DFT results

When manganous sulfate in Cmcm (nonmagnetic calculation) is calculated with AM05, the energy difference ΔE with respect to the ferromagnetically initialised state is 2236 meV per Mn atom.